Simulation summary

ZnAgPS₂O₂ in C2; WC; hole effective mass (harmonic mean over directions) 1.056 m_0
CsMnBr3 in P63/mmc; HISS (remark: not the ground state; doubtful); hole effective mass (harmonic mean over directions) 0.947 m_0
YSiO in R3̄m; DFT (PBEsol); hole effective mass (harmonic mean over directions) 0.709 m_0; GH 69.41 GPa; Young's modulus (Voigt–Reuss–Hill average) 173.0 GPa; elastic stiffness coefficient c11 212.4 GPa; elastic stiffness coefficient c12 86.67 GPa
CaSrNaKI₆ in R3; DFT (PBEsol); hole effective mass (harmonic mean over directions) 0.797 m_0